Simulation summary

[r2SCAN meta-GGA] NbPt₆Sn (space group P4/mmm): number of electrons in occupied 5p states per Sn atom = 2.6, mean energy of the filled tin 5p states measured from the Fermi level = -5.35 eV
[r2SCAN meta-GGA] Y₈C₃O₂ (space group C2/m): number of electrons in occupied 4d states per Y atom = 1.8, mean energy of the filled yttrium 4d states measured from the Fermi level = -2.22 eV, number of electrons in occupied 2p states per C atom = 3.3, mean energy of the filled carbon 2p states measured from the Fermi level = -2.20 eV, number of electrons in occupied 2p states per O atom = 4.9, mean energy of the filled oxygen 2p states measured from the Fermi level = -5.54 eV
[r2SCAN meta-GGA] D019 Mn₃Ge: number of electrons in occupied 3d states per Mn atom = 5.7, mean energy of the filled manganese 3d states measured from the Fermi level = -2.99 eV, number of electrons in occupied 4s states per Ge atom = 1.5, mean energy of the filled germanium 4s states measured from the Fermi level = -9.70 eV, number of electrons in occupied 4p states per Ge atom = 3.5, mean energy of the filled germanium 4p states measured from the Fermi level = -4.14 eV
[r2SCAN meta-GGA] LaBi₂F₁₁ (space group Ibam): number of electrons in occupied 6p states per Bi atom = 0.9, mean energy of the filled bismuth 6p states measured from the Fermi level = -5.06 eV, number of electrons in occupied 2p states per F atom = 5.5, mean energy of the filled fluorine 2p states measured from the Fermi level = -3.18 eV
[r2SCAN+rVV10] W₂MoTe₂Se₂S₂ (space group P3m1): number of electrons in occupied 5p states per Te atom = 4.1, Te 5p-band center vs. VBM (occupied states) = -3.44 eV, number of electrons in occupied 4p states per Se atom = 4.2, Se 4p-band center vs. VBM (occupied states) = -3.88 eV, number of electrons in occupied 3p states per S atom = 4.3, S 3p-band center vs. VBM (occupied states) = -4.73 eV
[r2SCAN+rVV10] C₉H₈N₄O₂S (space group P1̄): number of electrons in occupied 2p states per N atom = 3.2, N 2p-band center vs. VBM (occupied states) = -5.26 eV, number of electrons in occupied 3p states per S atom = 3.9, S 3p-band center vs. VBM (occupied states) = -3.59 eV
[r2SCAN+U] CoV2O6·4H2O (space group C2/c): number of electrons in occupied 3d states per Co atom = 7.1, Co 3d-band center vs. VBM (occupied states) = -2.32 eV, number of electrons in occupied 3d states per V atom = 2.9, V 3d-band center vs. VBM (occupied states) = -3.87 eV, number of electrons in occupied 2p states per O atom = 4.9, O 2p-band center vs. VBM (occupied states) = -3.44 eV
[r2SCAN meta-GGA] Sr₂Pd₄CuSb₃ (space group P4̄m2): number of electrons in occupied 5p states per Sb atom = 3.8, mean energy of the filled antimony 5p states measured from the Fermi level = -3.22 eV
[r2SCAN+U+rVV10] Rb2NiAuBr6 (space group I4/mmm): number of electrons in occupied 4p states per Br atom = 5.5, Br 4p-band center vs. VBM (occupied states) = -2.29 eV
[r2SCAN meta-GGA] Mg₆Ni₅ (space group Immm): number of electrons in occupied 3d states per Ni atom = 9.1, mean energy of the filled nickel 3d states measured from the Fermi level = -1.58 eV
[r2SCAN meta-GGA] TiCuGa (space group Immm): number of electrons in occupied 3d states per Ti atom = 2.9, mean energy of the filled titanium 3d states measured from the Fermi level = -1.79 eV, number of electrons in occupied 3d states per Cu atom = 9.6, mean energy of the filled copper 3d states measured from the Fermi level = -3.55 eV, number of electrons in occupied 4s states per Ga atom = 1.2, mean energy of the filled gallium 4s states measured from the Fermi level = -7.15 eV
[r2SCAN meta-GGA] La2PtZn3Al4 (space group P-4m2): number of electrons in occupied 3d states per Zn atom = 9.9, mean energy of the filled zinc 3d states measured from the Fermi level = -7.55 eV, number of electrons in occupied 3p states per Al atom = 2.6, mean energy of the filled aluminum 3p states measured from the Fermi level = -2.80 eV
[r2SCAN meta-GGA] Ag₅Sc₂F₁₂ (space group C2/m): number of electrons in occupied 4d states per Ag atom = 9.8, Ag 4d-band center vs. VBM (occupied states) = -1.52 eV, number of electrons in occupied 3d states per Sc atom = 1.0, Sc 3d-band center vs. VBM (occupied states) = -4.50 eV, number of electrons in occupied 2p states per F atom = 5.6, F 2p-band center vs. VBM (occupied states) = -3.89 eV
[r2SCAN meta-GGA] Sc₄Cu₃Ag (space group P4/mmm): number of electrons in occupied 3d states per Sc atom = 1.9, mean energy of the filled scandium 3d states measured from the Fermi level = -1.84 eV, number of electrons in occupied 3d states per Cu atom = 9.7, mean energy of the filled copper 3d states measured from the Fermi level = -3.36 eV, number of electrons in occupied 4d states per Ag atom = 9.7, mean energy of the filled silver 4d states measured from the Fermi level = -5.38 eV
[r2SCAN+U] Ba2MnNbO6 (space group C2/c): number of electrons in occupied 2p states per O atom = 5.1, O 2p-band center vs. VBM (occupied states) = -2.83 eV
[r2SCAN+rVV10] Rb₂PtS₂ (space group Immm): number of electrons in occupied 4p states per Rb atom = 6.0, Rb 4p-band center vs. VBM (occupied states) = -11.47 eV, number of electrons in occupied 5d states per Pt atom = 8.7, Pt 5d-band center vs. VBM (occupied states) = -2.77 eV, number of electrons in occupied 3p states per S atom = 4.9, S 3p-band center vs. VBM (occupied states) = -2.99 eV
[r2SCAN meta-GGA] V₂Pd₈Ga (space group C2/m): number of electrons in occupied 3d states per V atom = 3.7, mean energy of the filled vanadium 3d states measured from the Fermi level = -1.89 eV, number of electrons in occupied 4d states per Pd atom = 9.3, mean energy of the filled palladium 4d states measured from the Fermi level = -3.11 eV, number of electrons in occupied 4s states per Ga atom = 1.2, mean energy of the filled gallium 4s states measured from the Fermi level = -6.83 eV
[r2SCAN meta-GGA] Ce₄PaO₁₀ (space group I4/mmm): number of electrons in occupied 5d states per Ce atom = 1.3, mean energy of the filled cerium 5d states measured from the Fermi level = -4.89 eV, number of electrons in occupied 4f states per Ce atom = 0.9, mean energy of the filled cerium 4f states measured from the Fermi level = -2.67 eV, number of electrons in occupied 6d states per Pa atom = 1.5, mean energy of the filled protactinium 6d states measured from the Fermi level = -5.78 eV
[r2SCAN meta-GGA] La₃MgPt₈ (space group R3m): number of electrons in occupied 5d states per La atom = 2.3, mean energy of the filled lanthanum 5d states measured from the Fermi level = -3.33 eV, number of electrons in occupied 4f states per La atom = 0.2, mean energy of the filled lanthanum 4f states measured from the Fermi level = -2.51 eV, number of electrons in occupied 5d states per Pt atom = 8.9, mean energy of the filled platinum 5d states measured from the Fermi level = -3.46 eV
[r2SCAN meta-GGA] ScZr₂Pd₃ (space group P4/mmm): number of electrons in occupied 3d states per Sc atom = 1.7, mean energy of the filled scandium 3d states measured from the Fermi level = -2.49 eV, number of electrons in occupied 4d states per Zr atom = 2.9, mean energy of the filled zirconium 4d states measured from the Fermi level = -2.35 eV, number of electrons in occupied 4d states per Pd atom = 9.2, mean energy of the filled palladium 4d states measured from the Fermi level = -3.79 eV
[r2SCAN meta-GGA] LiNd₄AgO₈ (space group Cmmm): number of electrons in occupied 4d states per Ag atom = 9.0, Ag 4d-band center vs. VBM (occupied states) = -4.71 eV, number of electrons in occupied 5d states per Nd atom = 1.3, Nd 5d-band center vs. VBM (occupied states) = -2.05 eV, number of electrons in occupied 2p states per O atom = 4.9, O 2p-band center vs. VBM (occupied states) = -1.53 eV
[r2SCAN meta-GGA] Sc2Co5InB2 (space group P4/mbm): number of electrons in occupied 5p states per In atom = 2.6, mean energy of the filled indium 5p states measured from the Fermi level = -3.34 eV, number of electrons in occupied 2p states per B atom = 2.7, mean energy of the filled boron 2p states measured from the Fermi level = -3.99 eV
[r2SCAN meta-GGA] NaEuPd2Sn4 (space group Amm2): number of electrons in occupied 5d states per Eu atom = 1.8, mean energy of the filled europium 5d states measured from the Fermi level = -3.25 eV, number of electrons in occupied 4f states per Eu atom = 6.9, mean energy of the filled europium 4f states measured from the Fermi level = -0.37 eV, number of electrons in occupied 4d states per Pd atom = 9.3, mean energy of the filled palladium 4d states measured from the Fermi level = -3.43 eV
[r2SCAN+rVV10] C₈H₈O₂S₂ (space group P1̄): number of electrons in occupied 2p states per C atom = 2.7, C 2p-band center vs. VBM (occupied states) = -5.24 eV, number of electrons in occupied 1s states per H atom = 0.6, H 1s-band center vs. VBM (occupied states) = -5.46 eV, number of electrons in occupied 2p states per O atom = 4.6, O 2p-band center vs. VBM (occupied states) = -3.52 eV